Computed values

NbCu5 (F-43m)
functional: MACE-MPA-0 (machine-learned potential)
bulk modulus: 146 GPa

Nb3SeTe8 (C2/m)
functional: HSE06+D3(BJ)
ΔEf: -0.29 eV atom⁻¹

MoWSiGe3 (Cm), ε_[100] = -1%, uniaxial
functional: r2SCAN
remark: without LO-TO splitting
highest optical phonon frequency at Γ: 359 cm^-1

HgCdS2 (Pmc21)
functional: PBEsol
remark: without LO-TO splitting
highest optical phonon frequency at Γ: 292 cm^-1

Al2Cl2I3Br (P1)
functional: rVV10
harmonic average of the effective mass of holes over crystal directions: 1.508 m_0
Hill shear modulus: 8.72 GPa
Hill Young's modulus EH: 22.58 GPa
maximum zone-centre phonon frequency ω_max of the modelled cell: 345.6 cm^-1
ΔE_mix vs. P1 AlClBr2 and P1 AlClI2: 8.853 meV atom⁻¹
VRH Poisson's ratio: 0.295

TiMo3S6Te2 (P3m1), +1.5% biaxial strain in the (0001) plane
functional: LDA
density of states N(E) averaged over approximately EF ± 0.4 eV: 0.224 states/eV per atom
energy relative to the unstrained structure: 6.323 meV atom⁻¹
direction-averaged in-plane stress σip (positive for tension): 3.520 GPa

BiCrF6 (R-3)
functional: r²SCAN50
magnetic moment per atom: 0.38 μ_B/atom

10H-ZnS
functional: HSE06
calculated lowest direct bandgap: 3.398 eV
experimental value: ZnS (β, F-43m): band gap 3.6 eV (0 K)

CdPb2S3 (Immm), ε_biax = +4.5% in the (001) plane
functional: optB88-vdW
energy relative to the unstrained structure: 30.26 meV atom⁻¹
direction-averaged in-plane stress σip (positive for tension): 4.232 GPa

Ca2Ba2Li4SbAs3 (Cm)
functional: r2SCAN
ΔEf: -1.18 eV atom⁻¹

wurtzite MgTe (P63mc), ε_[11-20] = -1%, uniaxial
functional: HLE16
calculated lowest direct bandgap: 3.389 eV
experimental value: unstrained MgTe (β, wurtzite, P63mc): band gap 3.49 eV (direct)

GaYSc2N4 (R3m), in the Sc2InGaN4 lattice
functional: CAM-B3LYP
calculated energy band gap: 4.71 eV